Calculated properties

Task: estimate the r2SCAN meta-GGA result for NiPt3Ga [Cmcm].
Answer: elastic constant (C44) 85.6 GPa, elastic constant (C55) 107 GPa and elastic constant (C66) 91.9 GPa